DFT results

intermetallic Ir3Ni4 (space group I4/mmm, No. 139), Pt replacing Ir (Pt_{Ir}) (next to 8 Ir and 4 Ni), 1 in 15
functional: r²SCAN
substitutional energy: 0.08 eV

Cd2SeTe (space group Pmc21, No. 26), As replacing Se (As_{Se}), 1 in 8
functional: GGA-PBEsol
remark: doubtful
total spin magnetic moment of the cell: 0.244 Bohr magnetons
largest single-site spin moment (m_max): 0.051 Bohr magnetons